Simulation summary

In₂Mg (space group C2/m)
functional: r2SCAN meta-GGA
Fermi-level density of states: 0.42 per eV per atom

PdFeLa₂O₆ (space group C2/m)
functional: r2SCAN+U
5d-projected electron count per La site in the occupied bands: 1.1
DOS-weighted average of E − E_VBM over occupied La 5d states: -3.96 eV
4f-projected electron count per La site in the occupied bands: 0.2
DOS-weighted average of E − E_VBM over occupied La 4f states: -3.10 eV
3d-projected electron count per Fe site in the occupied bands: 5.7
DOS-weighted average of E − E_VBM over occupied Fe 3d states: -6.46 eV

Fe4O2(O3)(AsO4)3(O2)2 (space group Cmm2)
functional: r2SCAN+U
2p-projected electron count per O site in the occupied bands: 4.6
DOS-weighted average of E − E_VBM over occupied O 2p states: -3.06 eV

C₁₂H₃₆I₄O₆S₆Zn (space group R3̄)
functional: r2SCAN+rVV10 shifted to the HSE06 gap
ordinary refractive index at 589 nm: 1.77
refractive index along the c axis at 589 nm: 3.66

SrVO₅SeF (space group Pbca)
functional: HSE06 hybrid DFT
theoretical smallest valence-to-conduction band separation at the same k-point: 4.49 eV
theoretical band gap with SOC: 4.49 eV

Tl₃Ca₇N₂ (space group Cmmm)
functional: r2SCAN meta-GGA
single-crystal elastic constant C44: 39.6 GPa
single-crystal elastic constant C55: 43.2 GPa
single-crystal elastic constant C66: 39.8 GPa

CrVO4-type indium orthovanadate
functional: HSE06 hybrid DFT
theoretical smallest valence-to-conduction band separation at the same k-point: 4.71 eV
theoretical band gap with SOC: 4.71 eV

MnY₂F₈ (space group C2/m)
functional: r2SCAN+U
average net Bader charge per Y atom: 2.42 e
average net Bader charge per Mn atom: 1.69 e
average net Bader charge per F atom: -0.82 e

YNa₂KBr₆ (space group R3)
functional: r2SCAN with spin–orbit coupling
magnitude of the valence-band spin splitting: 0.00 meV
valence-band spin-splitting coefficient α: 0.05 eV Å
spin-orbit-induced spin splitting in the conduction band: 29 meV
conduction band spin splitting parameter αc: 0.14 eV Å

RhNi₂Ba₂ (space group R3̄m)
functional: r2SCAN+rVV10
net magnetization: 0.15 μB/atom

Y3CTe2 (space group Immm)
functional: r2SCAN+rVV10
real relative permittivity (n² − k²) at 633 nm: 12
dielectric loss factor ε″ at 633 nm wavelength: 4.2

Pd₂Si₃ (space group P6₃/mmc)
functional: r2SCAN meta-GGA
average interband ε₂ between 800 and 2500 nm: 19